DFT results

Within HSE06 on r2SCAN+rVV10 geometries, the antipolar Pbca polymorph of Hf0.5Zr0.5O2 co-substituted with gadolinium (6.25% of metal sites) and germanium (3.12% of metal sites) and compensated by oxygen vacancies (1.56% of oxygen sites) (no applied stress, one SQS realization with cell contents Zr15Hf14Gd2GeO63) (remark: not checked against measurements; 4f levels left out) is found to have a computed E_gap (counting any defect levels) of 5.33 eV.
Within HSE06-D3(BJ)//r2SCAN+rVV10, the reaction SiHCl3(g) → SiHCl2* + Cl* (dissociative adsorption) at the two atoms of one dimer (bare Si and bare Si) on otherwise hydrogen-terminated silicon (001)-(2×1) with one arsenic atom in the nearest equivalent top site not bonded to the reaction site (no H bonded to As, surface unit cell of 2.36 nm²) (remark: not checked against measurements) is found to have an adsorption energy before reaction (negative if bound) of -0.54 eV and an E(product) − E(separated reactants) of -2.65 eV.
The reaction triazole → C2H3N3* (with its ring open; triazole = 1,2,4-triazole) on bare Mo(110) slab (1.12 nm² surface unit cell, gas-phase pressure of 10 Pa) was studied in transition-state theory on r2SCAN+rVV10 (remark: this method missed its lab check on sticking probabilities), where its log10 of the site-normalised net rate (s⁻¹) at 150 °C, parallel reactions not considered equals 4.5, its log10 of the site-normalised net rate (s⁻¹) at 250 °C, parallel reactions not considered equals 4.4, its log10 of the site-normalised net rate (s⁻¹) at 350 °C, parallel reactions not considered equals 4.4 and its log10 of the site-normalised net rate (s⁻¹) at 450 °C, parallel reactions not considered equals 4.4.
Within r2SCAN + T-matrix and Boltzmann transport, substitutional Co on the C site in 4H-carborundum (P6_3mc) (polytype 4H, site C(k), defect charge -1, Co relaxed off-site (akin to interstitial + adjacent vacancy), defect density 1e20 cm^-3, scattering by free carriers excluded, direction-averaged) (remark: this method missed its lab check on dopants that give free carriers) is found to have a lattice thermal conductivity at 300 K with defect scattering from the mass difference only of 228 W/mK.
Within DFT (r2SCAN), a (111) slab of aluminium (Al) (Fm-3m) (16.1 Å slab model cleaved across an interlayer gap of 2.30 Å, relaxed with (1×1) periodicity, Al atom nearest the vacuum) is found to have a vertical shift from the bulk lattice site (positive towards the vacuum) of 0.02 Å, an in-plane displacement from the bulk position of 0.00 Å, a net Bader charge of 0.02 e and a shortest Al-Al interatomic distance of 2.82 Å.
the reaction PtOF(g) + e⁻ → PtO⁺(g) + F⁻(g) + e⁻ was studied in PBE0-D3(BJ)//ωB97X-D3(BJ) (remark: not checked against measurements; a ground state's spin is unsure), where its 0 K thermochemical threshold energy equals 10.47 eV.
The reaction Mo(NtBu)2(NMe2)2 → Mo(NtBu)(NMe2)2* + NtBu* (Mo(NtBu)2(NMe2)2 = bis(tert-butylimido)bis(dimethylamido)molybdenum) at a full inhibitor layer of ethanol (bound by EtOH → C2H5O* + ½ H2; 6.7 per nm²), less one molecule per cell, on bare W(110) slab (cell footprint 1.48 nm²) was studied in rev-vdW-DF2//r2SCAN+rVV10 (remark: not checked against measurements; from a constrained structure, not a true saddle; its electronic state is in doubt; the reference layer relaxed to a lower form), where its TS energy relative to separated reactants equals 5.47 eV, its activation energy from the adsorbed state equals 6.16 eV and its ΔE_TS, inhibited minus uninhibited surface, each at its best site equals 9.92 eV.
An isolated [110] nanowire with a diameter of 0.61 nm, made of nickel monoaluminide (NiAl) (Pm-3m) (wire stoichiometry Al5Ni5, 10 atoms in the 1D unit cell) was studied in PBEsol on rescaled r2SCAN geometries (remark: not checked against measurements), where its formation energy per atom relative to the parent bulk crystal at 0 K equals 1.212 eV atom⁻¹ and its energy relative to bulk, normalised to the nominal surface area (T = 0 K) equals 2.51 J/m².
Within RPBE//rev-vdW-DF2, Ru(CH3C(CH)C(CH2)CH3)/Ru(10-15) (remark: the same calculation in rev-vdW-DF2 missed its lab check) is found to have a formation energy referenced to solid Ru and gas-phase CH4 and H2 of 5.90 eV.
Within scalar-relativistic Hartree-Fock, an isolated pair of neutral Lu and Ir atoms (lowest electronic state found, spin-unrestricted) (remark: unlike r2SCAN's) is found to have a net number of unpaired spins at a separation of 0.8 Å of 0.00, a net number of unpaired spins at a separation of 1 Å of 2, a net number of unpaired spins at a separation of 1.1 Å of 2 and a net number of unpaired spins at a separation of 2 Å of 2.
Within HSE06 on r2SCAN+rVV10 geometries, monoclinic (P21/c) HfO2 where Al and Ce occupy 12.5% and 6.25% of the cation sites and compensating vacancies occupy 3.12% of the O sites (no applied stress, one SQS realization with cell contents Hf26Al4Ce2O62) (remark: not checked against measurements) is found to have a computed E_gap (counting any defect levels) of 3.58 eV.
isolated Ta atom on a suspended pristine 1T-SnS2 monolayer (at the energy maximum along the penetration reaction coordinate) was studied in r2SCAN+rVV10 (remark: the spin state depends on the k-mesh), where its Hirshfeld atomic spin moment, Ta equals 0.05 μB and its total magnetisation equals 1 μB.
Within PBEsol ΔSCF on r2SCAN+rVV10 geometries, a C atom (in C5MoO5; bonded to O and Mo, and to 2 Ru and Al of the surface) of reacted Mo(CO)6 (split into C5MoO5 (on Al and Ru) and CO (on Al and Ru)) on bare, unpassivated (110) RuAl (areal coverage of 1.00 per square nanometer) (remark: not checked against measurements; other products may be lower) is found to have a C 1s core-level shift (work function of the adsorbate-free surface added) with respect to C bound to O and Mo in gaseous molybdenum hexacarbonyl of -3.37 eV.
An O atom (bonded to 3 In; 3.55 Å from the defect) at interstitial H (charge +1; as a hydroxyl; nearest metals In at 2.6 Å, In at 2.7 Å, In at 2.8 Å, In at 2.9 Å and In at 3.1 Å) in amorphous In2O3 was studied in HSE06 on r2SCAN geometries (remark: such values missed their lab check; a learned potential made the glass), where its oxygen-17 quadrupolar coupling C_Q equals 5.72 MHz.
the gas-phase dissociative electron attachment e⁻ + ZrCpCl3 → ZrCl3⁻ + Cp was studied in B2GP-PLYP-D3(BJ)//ωB97X-D3(BJ) (remark: not checked against measurements; a ground state's spin is unsure; spin-contaminated), where its 0 K thermochemical threshold energy equals 3.14 eV.
Within DFT-PBEsol, the band of the antisymmetric deformation of CH3 bonded to C (mixed with the scissor of CH2 bonded to C and N; antisymmetric deformation of CH3 bonded to N; 7 modes per cell) at the reacting site before the step O-H* + O-Hf(NEtMe)3* → (O)2Hf(NEtMe)2* + HNEtMe (earlier: Hf(NEtMe)4 binds at O-H and loses NEtMe as HNEtMe) on a-SiO2 terminated by OH at an areal density of 4.1 nm⁻² (cell covering 1.5 square nanometres) (remark: such values missed their lab check in r2SCAN+rVV10; one small patch, and a learned potential made the glass) is found to have a mean harmonic wavenumber weighted by IR intensity of 1413 1/cm.
Fe on Ga's site next to P on N's site in wurtzite GaN (P63mc) (charge +1, C3v symmetry, local vibrational mode: the highest of 2, mainly a stretch of Fe-P, in a phonon gap) was studied in DFT (r2SCAN), where its fraction of the mode's kinetic energy localized on the defect's P atom equals 0.71, its fraction of the mode's kinetic energy on a Fe atom 2.16 Å from the defect's P atom equals 0.21 and its angle between the c axis and the displacement of the defect P atom equals 3 °.
the gas-phase dissociative electron attachment e⁻ + Si(OH)(OEt)3 → Si(OH)(OEt)2⁻ + OEt was studied in r2SCAN-D4//ωB97X-D3(BJ) (remark: not checked against measurements; a structure keeps a stray imaginary mode), where its 0 K thermochemical threshold energy equals 3.72 eV.
aqueous-phase [TiCl3(OH)(H2O)2] (singlet with a distorted octahedral ligand arrangement) was studied in B3LYP-D4/C-PCM with no outer waters, where its minimum bond length r_min(Ti–Cl) equals 2.271 Å, its maximum bond length r_max(Ti–Cl) equals 2.340 Å, its r(Ti-OH) equals 1.772 Å, its min. Ti–water bond length equals 2.198 Å and its longest Ti–OH2 bond length equals 2.205 Å.
Within DD-r2SCAN, substitutional Ga on the Ge site in rutile germanium(IV) oxide (P4_2/mnm) (most stable configuration of each charge state) (remark: not checked against measurements) is found to have a trace of the relaxation volume tensor for q = -1, E_F at the VBM of 3.1 Å3, a relaxation volume ΔV_rel of the -1 charge state, Fermi energy at the conduction band edge of -5.2 Å3, a sensitivity of the defect formation energy to biaxial tensile strain in the (001) plane, charge state -1, electron chemical potential at the VBM of -64 meV/% and a dE^f/dε under [100] uniaxial tension, charge state -1, E_F = E_V of -17 meV/%.
the gas-phase oxidative addition RhCp(CO) + Si2H6 → Rh(SiH3)2Cp(CO) was studied in ωB97X-D3(BJ), where its entropy change of the reaction at 298 K and 1 bar equals -175.9 J/(mol K) and its change in zero-point energy on reaction equals 13.6 kJ mol⁻¹.
The reaction HfCp(NMe2)3 → C11H22HfN3* + H* (by C-H scission; HfCp(NMe2)3 = (cyclopentadienyl)tris(dimethylamido)hafnium) at a full inhibitor layer of butanethiol (bound by BuSH → C4H9S* + ½ H2; 6.1 per nm²) on bare Cu(111) slab (1.48 nm² surface unit cell, gas-phase pressure of 10 Pa) was studied in transition-state theory on r2SCAN+rVV10 (remark: not checked against measurements; a surface atom is drawn up, over an unknown barrier; from a constrained structure, not a true saddle; the final products' energy is unknown; with estimated vibrations), where its log10 of the site-normalised net rate (s⁻¹) at 150 °C, parallel reactions not considered equals -49.5, its log10 of the site-normalised net rate (s⁻¹) at 250 °C, parallel reactions not considered equals -40.6 and its log10 of the site-normalised net rate (s⁻¹) at 350 °C, parallel reactions not considered equals -34.5.
The 11 O atoms (those within 4 Å of the defect) at an O vacancy holding one H (charge +1; as H on metal; the missing O was bonded to 2 In and 2 Zn; nearest metals Zn at 1.8 Å, In at 2.1 Å, In at 2.3 Å, Zn at 2.5 Å and In at 3.1 Å) in amorphous indium gallium zinc oxide with an atomic ratio of In:Ga:Zn = 1:1:2 was studied in DFT (r2SCAN) (remark: not checked against measurements; a learned potential made the glass; without the cell's charged background, about 0.2 eV higher per unit of positive charge), where its mean O 1s ΔBE (initial state, same atoms, defective minus defect-free) equals 0.08 eV.
the sublimation 1/2 In2(C7H17N2O)2(Me)4(s) → InC9H23N2O(g) (C7H17N2O has SMILES CN(C)CC([O-])CN(C)C) (molecular crystal, space group P-1, 1 formula unit per primitive cell, an ordered model of a disordered crystal) was studied in r2SCAN+rVV10//rev-vdW-DF2 (remark: the same calculation in rev-vdW-DF2 missed its lab check on differences between like compounds), where its vibrationless sublimation energy Δ_subE at 0 K equals 171.0 kJ mol⁻¹ and its solid-to-gas enthalpy change at 298 K equals 166.4 kJ mol⁻¹.
N at the Cu/TiN coincidence interface (Cu(111) ∥ TiN(111), N-terminated) (preferred site, area per solute 0.66 nm², surface cell ratio 4:3, relative rotation 30°, residual TiN strain -2.4% / -2.4%) was studied in DFT (r2SCAN) (remark: an idealized interface, with no sites tried inside the TiN), where its r_min(N–Cu) measured from the solute equals 1.92 Å, its atoms-in-molecules (AIM) charge of the N solute atom equals -1.25 e and its N solute Voronoi volume equals 7.1 Å3.
Within HSE06-D3(BJ)//r2SCAN+rVV10, the reaction InCl(g) → InCl* (adsorption of a growth species) on clean GaP(001)-2×4 with mixed dimers (calculated in a cell of 2.36 square nanometers) (remark: its k-points omit Γ, so the gap may be too wide) is found to have a computed gap of the thin slab with its surface states (before adsorption) of 1.93 eV, a highest occupied level of the slab (before adsorption, relative to vacuum) of -5.05 eV, a lowest unoccupied level of the slab (before adsorption, relative to vacuum) of -3.12 eV, a computed gap of the thin slab with its surface states (with the molecule adsorbed) of 1.93 eV, a highest occupied level of the slab (with the molecule adsorbed, relative to vacuum) of -5.13 eV and a lowest unoccupied level of the slab (with the molecule adsorbed, relative to vacuum) of -3.20 eV.
O_i in an a-HfO2 stack with TiN(001) electrodes on both sides (interface 1, 6.3 Å from the electrode's outermost plane, within the amorphous HfO2, 8.6×10¹³ per cm²) was studied in hybrid DFT (HSE06) (remark: one site in one model), where its q at E_F of the electrode equals -2 e, its electron transfer to the electrode from the defect (QTAIM/Bader), number of electrons equals -0.90, its nearest-neighbour distance of the O atom (O–Hf) equals 2 Å and its Bader charge of the O atom equals -1.34 e.
TiCl4(ads) on bare β-phase Mo2N(001) (intact molecule, surface coverage 0.69 nm^-2) was studied in vdW-DF2 (remark: the same calculation in r2SCAN+rVV10 missed its lab check; the surface is metastable, as it has a lower form), where its electronic adsorption energy ΔE_ads, exothermic negative equals -3.12 eV.
Within r2SCAN+rVV10//rev-vdW-DF2, atomic H adsorbed on Ni/Si-terminated NiSi(111) precovered with 1.9 (Cp) per nm² (1.54 nm² of surface per periodic cell) (remark: the same calculation in rev-vdW-DF2 missed its lab check on clean surfaces) is found to have a formation energy relative to H2(g) of -0.71 eV.
Within DFT (r2SCAN), wurtzite AlN co-doped with Ca (16.7% of cation sites) and Zr (16.7% of cation sites) ((0001) film, ε_xx = ε_yy = -1%, single SQS cell (Al32Ca8Zr8N48)) (remark: the same calculation in HSE06 missed its lab check) is found to have a computed E_gap (counting any defect levels) of 1.95 eV.
Within ωB97M-V/SMD//B3LYP-D4, the aqueous reaction in which a water molecule cleaves the B-O bond of B(OH)2-OSi(OH)3 (model cluster for borosilicate glass) (in neat water with 3 additional explicit waters, associative route) (remark: this method missed its lab check) is found to have a Gibbs energy ΔG of the post-reactive complex relative to the reactants at infinite separation (25 °C) of 14.0 kJ mol⁻¹.
Within transition-state theory on HSE06-D3(BJ)//r2SCAN+rVV10, the reaction Ru(tmm)(CO)3 → Ru(tmm)(CO)2* + CO (Ru(tmm)(CO)3 = tricarbonyl(trimethylenemethane)ruthenium) at a full inhibitor layer of trichloro(propyl)silane (bound by Si(nPr)Cl3 + H* → SiC3H7Cl2* + HCl; 2.6 per nm²), less one molecule per cell, on amorphous Si3N4 with 4.3×10¹⁴ cm⁻² NH2 and 4.3×10¹⁴ cm⁻² NH (1.16 nm² surface unit cell, gas-phase pressure of 10 Pa) (remark: not checked against measurements; an unconfirmed saddle; its edge-sharing tetrahedra may be unusually reactive; one patch of a glass that a learned potential made; the slab has a lower form; with estimated vibrations) is found to have an E_a(from adsorbed state, 250 °C) in the Arrhenius rate law of 1.98 eV, a log10 of the rate constant from the adsorbed state in s⁻¹ at 250 °C of -5.6, a log10 of the reverse rate constant in s⁻¹ at 250 °C of 10.7 and a log10 of the reaction probability per surface collision at 250 °C of -19.1.